Calculated properties

NiPt (Pm-3m) by GGA-PBE => volume 13.3 Å^3/atom
PtPd2NiSi4 (Pm), (001) in-plane biaxial strain of -1% by LDA => density of electronic states g(E) within roughly 0.2 eV on either side of the Fermi level 0.288 states/eV per atom, strain-induced change in total energy 2.595 meV per atom, direction-averaged in-plane stress σip (positive for tension) -2.643 GPa
TiMoN (C2) by GGA-PBEsol => calculated electronic band gap 0.00 eV
RuCuNi (I4mm) by WC => density of electronic states g(E) within roughly 0.2 eV on either side of the Fermi level 1.224 states/eV per atom, mean magnitude of the group velocity on the Fermi surface 2.844 10⁵ m/s